Simulation summary

hydroxylated α-Al₂O₃(0001) (15.3 bridging OH nm⁻²), reaction O-H* + O-Al(NMe2)2* → (O)2Al(NMe2)* + HNMe2 (later ligand exchange; following O-H* + Al(NMe2)3 → O-Al(NMe2)2* + HNMe2; the grafted Al is bonded to one O and one OH of the surface), 1.37 nm² cell; HSE06-D3(BJ)//r2SCAN+rVV10 (remark: not checked against measurements); reaction energy ΔE with the products at infinite separation 0.40 eV; ΔE (reaction, separated products, best site found) -0.38 eV; E_adsorbed products − E_reactants, before desorption -0.35 eV; energy cost of releasing the product molecule from the surface into the gas phase 0.74 eV
amorphous Si3N4 with 4.3 NH2 and 4.3 NH per nm², reaction NH2* + H2O2 → OOH* + NH3 (surface group's replacement), 1.16 nm² cell; HSE06-D3(BJ)//r2SCAN+rVV10 (remark: not checked against measurements; its edge-sharing tetrahedra may be unusually reactive; one patch of a glass that a learned potential made); reaction energy after byproduct desorption, relative to the separated reactants -0.38 eV; energy of reaction with all products still adsorbed, relative to the isolated reactants -0.68 eV; energy cost of releasing the product molecule from the surface into the gas phase 0.30 eV
the reaction Ti(CH3)Cl* → TiCl* + CH3* on Si/Ti-terminated Ti5Si3(0001); optB88-vdW//rev-vdW-DF2 (remark: this method puts whole depositions too far uphill; the program warned about an electronic state); ΔEr (each adsorbed species calculated separately) -0.55 eV
splitting of surface-bound CHNH₂ into surface-bound CNH₂ and one hydrogen adatom on the molybdenum/silicon-terminated (110) face of tetragonal MoSi₂; RPBE//rev-vdW-DF2 (remark: not checked against measurements); ΔEr (each adsorbed species calculated separately) -0.13 eV
dissociation of adsorbed HCHO into adsorbed HCO and H on the Rh(111) surface precovered with 1.9 MeCp ligands per nm², 1.57 nm² cell; optB88-vdW//rev-vdW-DF2 (remark: not checked against measurements); ΔEr (each adsorbed species calculated separately) -0.48 eV
SiH₂N(C(CH₃)(NCH₃))(CH₃)* → Me-amd* + SiH₂* on the Co/Si-terminated CoSi₂(110) surface, Me-amd: N,N'-dimethylacetamidinate; RPBE//rev-vdW-DF2 (remark: not checked against measurements); ΔEr (each adsorbed species calculated separately) -0.48 eV
the reaction Si2H6* → 2 SiH3* on Mo(110) precovered with 2.3 (Cp) per nm², 1.75 nm² cell; RPBE//rev-vdW-DF2 (remark: not checked against measurements; an adsorbed state may be short-lived; it may split as it lands); ΔEr (each adsorbed species calculated separately) -3.34 eV
bare GaN(10-10), etch step *Ga + *NH2 + HBr(g) → *Ga-Br + NH3(g) (HBr turning NH2 into NH3; once the site has reacted with 2 HBr), 0.99 nm² cell; rev-vdW-DF2//r2SCAN+rVV10 (remark: not checked against measurements); reaction energy ΔEr (free reactants → free products) 0.25 eV
the reaction CoCl2* + H* → CoCl* + HCl* on Co/Si-terminated CoSi(100) precovered with 15.4 H per nm², 1.17 nm² cell; optB88-vdW//rev-vdW-DF2 (remark: this method puts whole depositions too far uphill; the program warned about an electronic state); ΔEr (each adsorbed species calculated separately) 0.50 eV
GeSe₂ with an amorphous structure, reaction Ge-Se + H2O → Ge-OH + H-Se of one molecule with one Ge-Se bond, at one 2.34 Å bond picked for a low transition state, with the attacked Ge bonded to 4 Se, and the leaving Se to 2 Ge at an angle of 103° to the bond; PBE0-D3(BJ) on r2SCAN+rVV10 geometries (remark: the same calculation in r2SCAN+rVV10 missed its lab check on reaction energies; a learned potential made the glass); energy of the product minus that of the free molecule plus the empty glass 0.26 eV
otherwise clean Si(001)-2×1 with an in-plane strain of +3.0%, reaction SiH3* → SiH2* + H* (decomposition of an adsorbed fragment; the group's H moves to a surface Si atom that is two bonds from its site) at the two atoms of one dimer (Si-SiH3 and Si-H), 2.51 nm² cell; RPBE//r2SCAN+rVV10 (remark: not checked against measurements; a bare dimer is flat rather than buckled in some state; its electronic state is in doubt; on this stretched face a flat dimer may be lower); reaction energy (ΔE_rxn) 0.72 eV
Ge(111) whose top-layer Ge atoms each carry one H, etch step (*Ge)GeCl3 + Cl(g) → *Ge• + GeCl4(g) (Cl• breaking the last Ge-Ge back bond), 1.25 nm² cell; RPBE//r2SCAN+rVV10 (remark: not checked against measurements; without the halogen atom's spin-orbit coupling); reaction energy ΔE = E(separated products) − E(separated reactants), best site found -1.60 eV
the reaction CHNH* → HCN* + H* on Al/Cu-terminated θ-CuAl2(101); r2SCAN+rVV10//rev-vdW-DF2 (remark: not checked against measurements); ΔEr (each adsorbed species calculated separately) 0.15 eV
H₂* → 2 H* on silicon-terminated NiSi₂(111) precovered with 9.5 chlorine atoms per square nanometre, 1.15 nm² cell; rev-vdW-DF2 (remark: not checked against measurements; the surface itself rearranges); ΔEr (each adsorbed species calculated separately) -0.12 eV
bare Al(111) surface, reaction Et* → CH2=CH2* + H* (ligand's decomposition on a metal; following C2H6 → Et* + H), 1.10 nm² cell; r2SCAN+rVV10 (remark: not checked against measurements); reaction energy (ΔE_rxn) 1.26 eV; reaction energy to the product, at the best site found 1.05 eV
the reaction Ir(EtCp)(cod)* + O* → Ir(EtCp)* + cyclo[CH(O)CH2CH2CHCHCH2CH2CH]* on Ir(100), cod: 1,5-cyclooctadiene; RPBE//rev-vdW-DF2 (remark: this method puts whole depositions too far uphill); ΔEr (each adsorbed species calculated separately) -2.04 eV
reaction Hf(N(CH3)2)CpN* + H* → HfCpN* + HN(CH3)2* on Hf/N-terminated HfN(100); rev-vdW-DF2 (remark: this method puts whole depositions too far uphill); ΔEr (each adsorbed species calculated separately) 1.40 eV
Al(C₂H₅)Cl₂* dissociation to Al(C₂H₅)Cl* + Cl* on the RuAl(110) surface exposing both Al and Ru; rev-vdW-DF2 (remark: this method puts whole depositions too far uphill); ΔEr (each adsorbed species calculated separately) 0.10 eV
amorphous organosilicate dielectric (SiCOH) containing one -CH3 group per silicon atom (simulated as Si₂₂C₂₂O₃₃H₆₆), reaction Si-O + CH3OH → Si-OCH3 + H-O of one molecule with one Si-O bond, at one 1.63 Å bond picked as typical, with the attacked Si bonded to 3 O and 1 C, and the leaving O to 2 Si at an angle of 130° to the bond; PBE0-D3(BJ) on r2SCAN+rVV10 geometries (remark: the same calculation in r2SCAN+rVV10 missed its lab check on reaction energies; the glass is a bond-switching model); energy of the product minus that of the free molecule plus the empty glass 0.16 eV
*PF₂O → *PFO + *F over Co(0001); r2SCAN+rVV10//rev-vdW-DF2 (remark: not checked against measurements); ΔEr (each adsorbed species calculated separately) 0.30 eV
reaction Al(N(CH₃)₂)3F* → Al(N(CH₃)₂)2F* + N(CH₃)₂* on Al-terminated D023-ZrAl₃(110); r2SCAN+rVV10//rev-vdW-DF2 (remark: this method puts whole depositions too far uphill); ΔEr (each adsorbed species calculated separately) -1.33 eV
elementary step Mo(C₆H₆)₂* + * → Mo(C₆H₆)* + C₆H₆* on Si-terminated Mo₅Si₃(110); optB88-vdW//rev-vdW-DF2 (remark: this method puts whole depositions too far uphill); ΔEr (each adsorbed species calculated separately) -2.07 eV
the reaction NH* → H* + N* on Pt(111); rev-vdW-DF2 (remark: not checked against measurements); ΔEr (each adsorbed species calculated separately) 0.35 eV
methylated silica glass (SiCOH) with three Si atoms per methyl group (simulation cell Si₃₀C₁₀O₅₅H₃₀), reaction Si-O + HBr → Si-Br + H-O of one molecule with one Si-O bond, at one 1.63 Å bond picked for a low product, with the attacked Si bonded to 3 O and 1 C, and the leaving O to 2 Si at an angle of 151° to the bond; r2SCAN+rVV10 (remark: this method missed its lab check on reaction energies; the glass is a bond-switching model); energy of the product minus that of the free molecule plus the empty glass -0.34 eV
the reaction TaF5* → TaF4* + F* on Al-terminated Al3Ta(110) precovered with 2.9 C2H5 per nm², 1.4 nm² cell; RPBE//rev-vdW-DF2 (remark: this method puts whole depositions too far uphill); ΔEr (each adsorbed species calculated separately) -0.20 eV
α-cristobalite SiO₂(101) with a single-silanol surface concentration of 4.9 × 10¹⁴ cm⁻², reaction In-O-H* + SiH3(NiPr2) → In-O-SiH3* + HNiPr2 (next cycle's ligand exchange; following O-H* + InMe3 → O-InMe2* + CH4 and then O-InMe2* + H2O → O-InMe(OH)* + CH4 and then O-InMe(OH)* + H2O → O-In(OH)2* + CH4; the grafted In is bonded to one O and one OH of the surface), 1.63 nm² cell; RPBE//r2SCAN+rVV10 (remark: not checked against measurements; other bonds change too; the starting surface has a lower form); reaction energy after byproduct desorption, relative to the separated reactants -0.69 eV; energy of reaction with all products still adsorbed, relative to the isolated reactants -0.64 eV; energy cost of releasing the product molecule from the surface into the gas phase -0.05 eV
reaction Ni(CH3C(CH2)CH3)Cl* → NiCl* + CH3C(CH2)CH3* on Al-terminated Ni2Al3(10-11); RPBE//rev-vdW-DF2 (remark: this method puts whole depositions too far uphill); ΔEr (each adsorbed species calculated separately) -0.32 eV
the reaction Si2H6* + I* → SiH3SiH2* + HI* on Si-terminated Mo3Si(110) precovered with 5.9 I per nm², 1.35 nm² cell; rev-vdW-DF2 (remark: not checked against measurements; it may split as it lands); ΔEr (each adsorbed species calculated separately) 0.12 eV
(110)-oriented rutile SnO₂ with a bare surface, ligand transfer O* + NbF5 → O-NbF4* + F*, which hands F to a top Sn atom (originally bonded to 5 O), 1.29 nm² cell; RPBE//r2SCAN+rVV10 (remark: not checked against measurements; sensitive to the slab's thickness; the ligand ends on another atom); reaction energy from the separated reactants to the product -0.73 eV
porous organosilicate glass (SiCOH) with two methyl groups to three Si (modelled as Si27C18O45H54), reaction Si-CH3 + H2S → Si-SH + CH4 of one molecule with one Si-CH3 bond, at one 1.84 Å bond picked for a low transition state, with the attacked Si bonded to 3 O and 1 C, and the leaving C to 3 H and 1 Si at angles of 111°, 111° and 111° to the bond; r2SCAN+rVV10 (remark: this method missed its lab check on reaction energies; the glass is a bond-switching model); E(reacted glass) + E(gas-phase by-product) − E(pristine glass) − E(gas-phase reactant) -0.70 eV
amorphous Hf2Si2O5N2, reaction Si-O + HCl → Si-Cl + H-O of one molecule with one Si-O bond, lowest found in a search over such bonds; PBE0-D3(BJ) on r2SCAN+rVV10 geometries (remark: the same calculation in r2SCAN+rVV10 missed its lab check on reaction energies; a learned potential made the glass; the search is unsure in glasses with a metal; the attacked bond doesn't fully break); energy of the product minus that of the free molecule plus the empty glass -0.20 eV
clean GaAs(111)B-2×2, reaction Ga(C2H5)3(g) → Ga(C2H5)2* + C2H5* (dissociative adsorption) at two atoms of one trimer (bare As and bare As), 1.66 nm² cell; RPBE//r2SCAN+rVV10 (remark: not checked against measurements; other bonds change too); reaction energy relative to the separated reactants 1.02 eV